DFT results

crystal & symmetry & case & method & result \\
\hline
strontium lanthanum gallate & Imm2 & under -1.5% of biaxial strain in the (100) plane & HSE06@PBE & theoretical largest energy gap near the Fermi level 5.230 eV; theoretical HOMO-LUMO gap 5.230 eV \\
B2 TiZn & Pm$\bar{3}$m & (110) face, 8.8 Å film & DFT-PBE & workfunction 4.54 eV \\